Simulation summary

orthorhombic Hf₃TaC₄ (space group Cmmm)
functional: LDA
enthalpy of formation: -0.98 eV/atom

orthorhombic K₂NaSbS₂Se₂ (space group Fmm2)
functional: r²SCAN
enthalpy of formation: -1.02 eV/atom

cubic WMoNiAl (space group F4̄3m)
functional: SOGGA11
enthalpy of formation: -0.06 eV/atom

tetragonal BeIn₂SiN₄ (space group I4̄2m)
functional: SevenNet-0 (machine-learned potential)
enthalpy of formation: -0.43 eV/atom

rhombohedral Sn₃Si₄Ge₇ (space group R3m)
functional: PET-MAD-S 1.6 (machine-learned potential)
enthalpy of formation: 0.07 eV/atom

tetragonal Ti₃Pt₂Au (space group P4/mmm)
functional: HSE06
enthalpy of formation: -0.71 eV/atom

monoclinic GaAl₃P₃As (space group Pm)
functional: HSE06
enthalpy of formation: -0.64 eV/atom

AgSc2In (space group P4/mmm)
functional: PBEsol
enthalpy of formation: -0.40 eV/atom

rhombohedral In₄GaPSb₄ (space group R3m)
functional: PBEsol
enthalpy of formation: -0.07 eV/atom

TaNb3SbN3 (space group Cm)
functional: PBEsol
enthalpy of formation: -0.68 eV/atom

tetragonal Cu₂ZnPbS₄ (space group I4̄2m)
functional: PBEsol
enthalpy of formation: -0.39 eV/atom

Ti2V3C4 (space group C2/m)
functional: r2SCAN+D3(BJ)
enthalpy of formation: -0.81 eV/atom

rhombohedral BaRh₂Cd (space group R3̄m)
functional: RPA@r2SCAN
enthalpy of formation: -0.14 eV/atom

orthorhombic TaW₃ (space group Immm)
functional: RPA@r2SCAN
enthalpy of formation: -0.08 eV/atom

tetragonal CaNbNO₂ (space group P4mm)
functional: MACE-MPA-0 (machine-learned potential)
enthalpy of formation: -2.26 eV/atom

cubic CoPdAs (space group F4̄3m)
functional: r²SCAN
remark: doubtful: a missing or small moment may come from starting with too little spin, or none
enthalpy of formation: -0.06 eV/atom